When ordered Cs$_{0.5}$Rb$_{0.5}$NaCdO$_{2}$ in C2, #5 is calculated with SevenNet-0 (machine-learned potential) (remark: doubtful: the cell is unstable against strain in DFT), the G$_{H}$ is 11.97 GPa, the Hill-averaged Young's modulus is 32.80 GPa, the ν$_{H}$ is 0.370, the aggregate compressional wave velocity V$_{P}$ is 3.497 km s⁻¹, the transverse elastic wave velocity in the polycrystal is 1.588 km s⁻¹ and the Debye temperature Θ$_{D}$ from the average sound velocity is 198.5 K.
When CSc$_{4}$Se$_{3}$ in Cmmm, #65 is calculated with PET-MAD-S 1.6 (machine-learned potential), the G$_{H}$ is 61.23 GPa, the Hill-averaged Young's modulus is 149.4 GPa, the ν$_{H}$ is 0.220, the aggregate compressional wave velocity V$_{P}$ is 5.960 km s⁻¹, the transverse elastic wave velocity in the polycrystal is 3.572 km s⁻¹ and the Debye temperature Θ$_{D}$ from the average sound velocity is 444.5 K.
We ran PET-OMAD-S (machine-learned potential) on Au$_{2}$CuSn$_{4}$ in C2/m, #12 and found that its G$_{H}$ is 15.85 GPa, its Hill-averaged Young's modulus is 44.30 GPa, its ν$_{H}$ is 0.397, its aggregate compressional wave velocity V$_{P}$ is 3.047 km s⁻¹, its transverse elastic wave velocity in the polycrystal is 1.257 km s⁻¹ and its Debye temperature Θ$_{D}$ from the average sound velocity is 151.0 K.
When Br$_{6}$SnZr in C2/m, #12 is calculated with MACE-MPA-0+D3(BJ) (machine-learned potential), the G$_{H}$ is 10.75 GPa, the Hill-averaged Young's modulus is 26.53 GPa and the ν$_{H}$ is 0.234.
When Bi$_{6}$O$_{12}$Te in R$\bar{3}$, #148 is calculated with PBEsol, the G$_{H}$ is 29.06 GPa, the Hill-averaged Young's modulus is 79.31 GPa, the elastic stiffness c11 is 128.3 GPa and the elastic stiffness c12 is 72.06 GPa.
When BaCuGa$_{2}$ in Cmcm, #63 is calculated with MACE-MPA-0 (machine-learned potential), the G$_{H}$ is 18.44 GPa, the Hill-averaged Young's modulus is 47.75 GPa, the ν$_{H}$ is 0.295, the aggregate compressional wave velocity V$_{P}$ is 3.240 km s⁻¹, the transverse elastic wave velocity in the polycrystal is 1.748 km s⁻¹ and the Debye temperature Θ$_{D}$ from the average sound velocity is 203.1 K.
When ordered Sr$_{2}$Al$_{0.5}$Ga$_{0.5}$Te$_{4}$ in Pm, #6 is calculated with PET-OMAD-S (machine-learned potential), the G$_{H}$ is 14.59 GPa, the Hill-averaged Young's modulus is 37.37 GPa, the ω$_{max}$(Γ) of the simulation cell is 340.9 cm^-1, the excess enthalpy over a mechanical mixture of P21/m Sr$_{2}$GaTe$_{4}$ and P21/m Sr$_{2}$AlTe$_{4}$ is 0.025 meV/atom, the ν$_{H}$ is 0.280 and the aggregate compressional wave velocity V$_{P}$ is 2.980 km s⁻¹.
When LuO$_{2}$Rb in P6$_{3}$/mmc, #194 is calculated with PBEsol, the G$_{H}$ is 54.16 GPa, the Hill-averaged Young's modulus is 135.9 GPa, the elastic stiffness c11 is 202.5 GPa, the elastic stiffness c12 is 56.24 GPa and the elastic stiffness c13 is 36.41 GPa.
When CoNbTe$_{2}$ in P3m1, #156 is calculated with PET-OMat-S+D3(BJ) (machine-learned potential), the G$_{H}$ is 29.62 GPa, the Hill-averaged Young's modulus is 77.22 GPa, the elastic stiffness c11 is 159.3 GPa, the elastic stiffness c12 is 78.89 GPa, the elastic stiffness c13 is 18.71 GPa and the elastic stiffness c33 is 88.63 GPa.
We ran PET-OMat-S (machine-learned potential) on MoNb$_{2}$Si$_{2}$ in P4/mbm, #127 and found that its G$_{H}$ is 111.6 GPa, its Hill-averaged Young's modulus is 282.3 GPa, its elastic stiffness c11 is 343.4 GPa, its elastic stiffness c12 is 146.6 GPa, its elastic stiffness c13 is 134.9 GPa and its elastic stiffness c33 is 288.8 GPa.
When CrI$_{6}$TlV in P312, #149 is calculated with PBEsol, the G$_{H}$ is 8.77 GPa, the Hill-averaged Young's modulus is 22.71 GPa, the elastic stiffness c11 is 41.29 GPa, the elastic stiffness c12 is 17.80 GPa, the elastic stiffness c13 is 13.02 GPa and the elastic stiffness c33 is 16.75 GPa.
We ran SevenNet-l3i5 (machine-learned potential) on K2Na2PbO4 in C2/m and found that its G$_{H}$ is 25.40 GPa, its Hill-averaged Young's modulus is 62.96 GPa, its ω$_{max}$(Γ) of the simulation cell is 461.1 cm^-1, its ν$_{H}$ is 0.240, its aggregate compressional wave velocity V$_{P}$ is 4.250 km s⁻¹ and its transverse elastic wave velocity in the polycrystal is 2.487 km s⁻¹.
When InScSe$_{2}$ in R$\bar{3}$m, #166 is calculated with SevenNet-0 (machine-learned potential), the G$_{H}$ is 17.85 GPa, the Hill-averaged Young's modulus is 46.36 GPa, the elastic stiffness c11 is 59.76 GPa, the elastic stiffness c12 is 19.02 GPa, the elastic stiffness c13 is 28.41 GPa and the elastic stiffness c33 is 81.13 GPa.
We ran MACE-MPA-0 (machine-learned potential) on Pb$_{3}$RuSn$_{5}$ in P$\bar{6}$2m, #189 and found that its G$_{H}$ is 13.53 GPa, its Hill-averaged Young's modulus is 37.50 GPa, its elastic stiffness c11 is 67.98 GPa, its elastic stiffness c12 is 48.99 GPa, its elastic stiffness c13 is 47.11 GPa and its elastic stiffness c33 is 69.50 GPa.
We ran PET-OMAD-S (machine-learned potential) on AsLa$_{2}$Pd$_{2}$Si in P$\bar{6}$m2, #187 and found that its G$_{H}$ is 26.52 GPa, its Hill-averaged Young's modulus is 72.58 GPa, its elastic stiffness c11 is 153.4 GPa, its elastic stiffness c12 is 96.72 GPa, its elastic stiffness c13 is 72.79 GPa and its elastic stiffness c33 is 89.68 GPa.
When Al$_{6}$CuRu$_{7}$ in P4/mmm, #123 is calculated with PET-OMat-S (machine-learned potential), the G$_{H}$ is 91.08 GPa, the Hill-averaged Young's modulus is 236.6 GPa, the elastic stiffness c11 is 271.1 GPa, the elastic stiffness c12 is 159.3 GPa, the elastic stiffness c13 is 158.4 GPa and the elastic stiffness c33 is 268.2 GPa.